Computed values

Compound & System & Method & Remark & Magnitude of the ²H NQCC C_Q, 34-site average [MHz] & Minimum magnitude of the ²H quadrupolar coupling constant C_Q over 34 sites [MHz] & max. absolute ²H QCC (C_Q, 34 sites) [MHz] & 1σ scatter of absolute ²H C_Q values over 34 sites [MHz] \\
\hline
a-InGaZnO₄ (low density, 5.24 g/cc) & hydroxyl's H at interstitial H (charge -1; with two electrons trapped on metals) & LAK on r²SCAN geometries & such values missed their lab check, which had only other elements; a learned potential made the glass; some sites may ionize in a larger cell; some sites aren't minima in HSE06; most sites include a lasting rearrangement of the glass; most sites are probably less stable than at charge +1 & 0.265 & 0.165 & 0.318 & 0.042 \\